DFT results

monoclinic La4S4Te3 (C2/m) was studied in DFT-r2SCAN, where its r2SCAN-calculated gap in the absence of spin-orbit effects equals 2.00 eV.

Within DFT-r2SCAN, orthorhombic O7STe2 (Pmn21) is found to have a r2SCAN-calculated gap in the absence of spin-orbit effects of 3.64 eV.

IrSbAs (P21/c) was studied in DFT-r2SCAN, where its r2SCAN-calculated gap in the absence of spin-orbit effects equals 0.25 eV. When IrSbAs (phase not stated) is measured, the band gap is 0.4 eV (ceramic, thermal gap, approximate, from data up to 800 K, resistivity vs temperature).

Within DFT-r2SCAN, tetragonal rubidium hexabromostannate (I4/m) is found to have a r2SCAN-calculated gap in the absence of spin-orbit effects of 1.63 eV.

rhombohedral NaCaBr3 (sodium calcium bromide) (R-3) was studied in DFT-r2SCAN, where its r2SCAN-calculated gap in the absence of spin-orbit effects equals 5.42 eV.

Within DFT-r2SCAN, TlScSnS3 (Cmcm) is found to have a r2SCAN-calculated gap in the absence of spin-orbit effects of 0.59 eV.

monoclinic GeRbS4Y (P21/m) was studied in DFT-r2SCAN, where its r2SCAN-calculated gap in the absence of spin-orbit effects equals 2.52 eV.

Within DFT-r2SCAN, monoclinic Ba2TaN3 (barium tantalum nitride) (C2/c) is found to have a r2SCAN-calculated gap in the absence of spin-orbit effects of 2.38 eV.

Sr(H2S)(SH)2 (Pmc21) was studied in DFT-r2SCAN, where its r2SCAN-calculated gap in the absence of spin-orbit effects equals 4.21 eV.

orthorhombic F2Mg3O4Si (Pnma) was studied in DFT-r2SCAN, where its r2SCAN-calculated gap in the absence of spin-orbit effects equals 6.12 eV.

Within DFT-r2SCAN, monoclinic C15H12ClNO2 (C2) is found to have a r2SCAN-calculated gap in the absence of spin-orbit effects of 3.89 eV.

monoclinic HLi2O8P2Sc (P21) was studied in DFT-r2SCAN, where its r2SCAN-calculated gap in the absence of spin-orbit effects equals 5.45 eV.

Within DFT-r2SCAN, Cd6PdO8 (Fm-3m) is found to have a r2SCAN-calculated gap in the absence of spin-orbit effects of 0.57 eV.

rhombohedral BrSSrTl (R3m) was studied in DFT-r2SCAN, where its r2SCAN-calculated gap in the absence of spin-orbit effects equals 3.02 eV.

Within DFT-r2SCAN, monoclinic C24H10N2Na2O18Zn4 (C2/m) is found to have a r2SCAN-calculated gap in the absence of spin-orbit effects of 3.35 eV.

Within DFT-r2SCAN, Ba2MgP2 (Ibam) is found to have a r2SCAN-calculated gap in the absence of spin-orbit effects of 0.91 eV.

K2Li2HfS4 (C2/m) was studied in DFT-r2SCAN, where its r2SCAN-calculated gap in the absence of spin-orbit effects equals 1.84 eV.

orthorhombic MgCu2P4 (magnesium copper phosphide) (Fddd) was studied in DFT-r2SCAN, where its r2SCAN-calculated gap in the absence of spin-orbit effects equals 0.24 eV.

Within DFT-r2SCAN, Sr2LaF7 (R3m) is found to have a r2SCAN-calculated gap in the absence of spin-orbit effects of 5.86 eV.

Within DFT-r2SCAN, rhombohedral C18H48GeSi4 (R3) is found to have a r2SCAN-calculated gap in the absence of spin-orbit effects of 5.09 eV.

Within DFT-r2SCAN, trigonal Na2IrCuH6 (sodium iridium copper hydride) (P-3m1) is found to have a r2SCAN-calculated gap in the absence of spin-orbit effects of 1.47 eV.

Within DFT-r2SCAN, monoclinic K2S6TeY2 (C2/m) is found to have a r2SCAN-calculated gap in the absence of spin-orbit effects of 2.63 eV.

Within DFT-r2SCAN, BiGa2BO6 (C2/c) is found to have a r2SCAN-calculated gap in the absence of spin-orbit effects of 3.59 eV.

AgPO3 (P21/c) was studied in DFT-r2SCAN, where its r2SCAN-calculated gap in the absence of spin-orbit effects equals 2.56 eV.